| compound | space group | case | method | remark | magnetization M [μB/atom] | measured |
|---|---|---|---|---|---|---|
| Ni2PrSi2 | I4/mmm, No. 139 | - | r2SCAN+rVV10 | - | 0.43 | - |
| NaMnO2 | P-1 | -0.5% uniaxial strain along [001] | vdW-DF | - | 0.00 | - |
| Fe2CoNiB4 | Pm | - | revTPSS | - | 0.17 | - |
| CrPdAgF6 | P-31c, No. 163 | - | PBE+U | - | 0.11 | - |
| SnFe3Mn3Ge | P-6m2, No. 187 | - | DFT-PBE | - | 1.36 | - |
| TiBi2LaO6 | P3m1, No. 156 | - | r2SCAN+rVV10 | - | 0.10 | - |
| MnCd3As2I2 | P3m1, No. 156 | - | DFT-PBEsol | - | 0.62 | - |
| CrMo3N4 | C2/m, No. 12 | - | DFT (r2SCAN) | - | 0.00 | - |
| Fe3LaBa2O9 | P-3m1, No. 164 | pressure: 2.5 GPa | DFT (LDA) | - | 0.62 | - |
| FeTe | P63/mmc, No. 194 | - | hybrid DFT (HSE06) | not the ground state | 0.00 | - |
| HfMnO3 | Pnma, No. 62 | - | DFT (r2SCAN) | - | 0.00 | - |
| V2TiWS8 | C2/m, No. 12 | - | r2SCAN+rVV10 | - | 0.27 | - |
| FeRuBi2O6 | C2/m, No. 12 | pressure: 4.5 GPa | r2SCAN+rVV10 | - | 0.60 | - |
| MnHgF4 | P-43m, No. 215 | lattice parameters set to InMnF4 values | DFT-PBEsol | - | 0.00 | - |
| MnRbCsH6 | F-43m, No. 216 | - | DFT-PBEsol | - | 0.33 | - |
| C1b MnNiSb | - | - | DFT (LDA) | - | 1.32 | saturation moment per atom = 1.33 μB (C1_b half-Heusler) |